First-principles data

Task: estimate the B2GP-PLYP-D3(BJ)//ωB97X-D3(BJ) result for the gas-phase dissociative ionization e⁻ + AlMe(OMe)2 → Al(OMe)2 + CH3⁺ + 2 e⁻ (remark: not checked against measurements).
Answer: thermochemical threshold at 0 K 13.29 eV

Task: estimate the PBE0-D3(BJ)//ωB97X-D3(BJ) result for the gas-phase electron-impact dissociative ionization IO + e⁻ → I⁺ + O + 2e⁻ (remark: not checked against measurements).
Answer: thermochemical threshold at 0 K 12.65 eV

Task: estimate the CCSD(T)//ωB97X-D3(BJ) result for the gas-phase dissociative ionization e⁻ + HfMe(OMe) → HfMe + OCH3⁺ (rearranged) + 2 e⁻ (remark: not checked against measurements).
Answer: thermochemical threshold at 0 K 12.43 eV

Task: estimate the PBE0-D3(BJ)//ωB97X-D3(BJ) result for the gas-phase dissociative electron attachment e⁻ + ZnH(OEt) → Zn(OEt)⁻ + H (remark: not checked against measurements).
Answer: thermochemical threshold at 0 K 1.68 eV

Q: What does B2GP-PLYP-D3(BJ)//ωB97X-D3(BJ) give for the gas-phase EI fragmentation pathway RuH$_{2}$Cl + e⁻ → RuHCl + H⁺ + 2e⁻ (remark: not checked against measurements; a species has a lower, rearranged form; a ground state's spin is unsure)?
A: The thermochemical threshold at 0 K is 16.07 eV.

Q: What does PBE0-D3(BJ)//ωB97X-D3(BJ) give for the gas-phase EI fragmentation pathway Ru(CO)$_{2}$(N$_{2}$) + e⁻ → [Ru(CO)(N$_{2}$)]⁺ + CO + 2e⁻ (remark: not checked against measurements)?
A: The thermochemical threshold at 0 K is 9.33 eV.

Q: What does PBE0-D3(BJ)//ωB97X-D3(BJ) give for the gas-phase dissociative ionization e⁻ + SiH3(NsBu2) → SiH2(NsBu2) + H⁺ + 2 e⁻ (remark: not checked against measurements)?
A: The thermochemical threshold at 0 K is 17.19 eV.

Task: estimate the ωB97M-V//ωB97X-D3(BJ) result for the Ni(CO)⁻ + C$_{2}$H$_{4}$ channel of dissociative attachment to Ni(C$_{2}$H$_{4}$)(CO) in the gas phase (remark: not checked against measurements).
Answer: thermochemical threshold at 0 K 1.20 eV

Q: What does PBE0-D3(BJ)//ωB97X-D3(BJ) give for the gas-phase dissociative electron attachment e⁻ + SiCl3(NEtMe) → SiCl2(NEtMe) + Cl⁻ (remark: not checked against measurements)?
A: The thermochemical threshold at 0 K is 1.09 eV.

Task: estimate the r2SCAN-D4//ωB97X-D3(BJ) result for dissociative ionization of gaseous PtBr(CO) by electron impact to give PtBr + CO⁺ + 2 e⁻ (remark: not checked against measurements).
Answer: thermochemical threshold at 0 K 16.87 eV

Q: What does ωB97M-V//ωB97X-D3(BJ) give for the gas-phase dissociative electron attachment e⁻ + InMe2(NEtMe) → InMe2 + NEtMe⁻ (remark: not checked against measurements)?
A: The thermochemical threshold at 0 K is 2.10 eV.

Q: What does PBE0-D3(BJ)//ωB97X-D3(BJ) give for the gas-phase dissociative ionization e⁻ + ZrCpH2 → ZrH2⁺ + Cp + 2 e⁻ (remark: not checked against measurements)?
A: The thermochemical threshold at 0 K is 11.62 eV.

Task: estimate the r2SCAN-D4//ωB97X-D3(BJ) result for the gas-phase ion-pair dissociation e⁻ + ReO$_{3}$H → ReO$_{2}$H⁺ + O⁻ + e⁻ (remark: not checked against measurements).
Answer: thermochemical threshold at 0 K 14.76 eV

Task: estimate the ωB97M-V//ωB97X-D3(BJ) result for the gas-phase dissociative electron attachment e⁻ + Ta(NEt2) → Ta⁻ + NEt2 (remark: not checked against measurements; an atom's spin-orbit lowering may be too small).
Answer: thermochemical threshold at 0 K 3.58 eV

Q: What does r2SCAN-D4//ωB97X-D3(BJ) give for the gas-phase electron-impact dissociative ionization e + GeF(NH$_{2}$)$_{3}$ → Ge(NH$_{2}$)$_{3}$⁺ + F + 2e (remark: not checked against measurements)?
A: The thermochemical threshold at 0 K is 11.66 eV.

Task: estimate the ωB97M-V//ωB97X-D3(BJ) result for the CrCl + O⁻ channel of DEA to gaseous CrOCl (remark: not checked against measurements; unsure, as CCSD(T) disagrees).
Answer: thermochemical threshold at 0 K 3.17 eV